First-principles data

CsAuTeSe2 (C2/c) by PBEsol+D3 -> effective mass of electrons 0.41 mₑ
Hf4C2SiGe (P-6m2), (11-20) surface, 6.5 Å film by HSE03 (remark: doubtful: it includes the strain energy of another functional's geometry) -> surface energy γ 2.29 J/m^2
SrPtIn (P213) by GGA-PBEsol -> D(E) averaged from about 0.4 eV below to about 0.4 eV above EF 0.496 states/eV per atom, Voigt–Reuss–Hill shear modulus 12.90 GPa, polycrystalline Young's modulus (Hill) 35.74 GPa, C11 71.21 GPa, C12 42.68 GPa, C44 12.06 GPa
B2 HfRu(1 1 0) surface, 18.1 Å film by rev-vdW-DF2 -> D(E) averaged from about 0.2 eV below to about 0.2 eV above EF 0.451 states/eV per atom
PdAgSn4(1 0 1) surface (P4/mmm), 7.6 Å film by HISS -> electron work function 4.36 eV
Ta6V7(10-11) surface (R-3m), 4.3 Å film by GGA-PBEsol -> surface energy γ 3.00 J/m^2
InGa2PAs2 (P3m1), C_P center (site 2 of 2), 1 in 8 by MS-B86bl (remark: doubtful: the moment doesn't fit the electron count, so bands are partly filled on this k-mesh) -> M_tot per cell 0.552 μ_B, largest local magnetic moment (spin contribution) 0.028 μ_B
RhPtNiGa(1 1 0) surface (F-43m), 6.3 Å film by r²SCAN -> D(E) averaged from about 0.2 eV below to about 0.2 eV above EF 0.614 states/eV per atom, spin polarization P close to the Fermi level -51.10 %, largest local magnetic moment (spin contribution) 1.065 μ_B
Mn4AuC2As(11-20) surface (P-6m2), 4.4 Å film by HSE12s (remark: doubtful: it includes the strain energy of another functional's geometry) -> surface energy γ 0.92 J/m^2
alpha-arsenic(III) telluride, Pt_As center (6-fold site), 1 in 12 by LAK (remark: doubtful: it includes the strain energy of another functional's geometry) -> substitution energy E_sub -0.66 eV
TiSn3S6Se2 (R-3m), Sb_Se center, 1 in 4 by PBEsol+DMFT -> largest paramagnetic-state d-shell local moment at long times 0.052 μ_B, largest instantaneous d-electron local moment 1.445 μ_B
In2Al4P3As3 (Cm) by PBE0 -> calculated E_gap 2.63 eV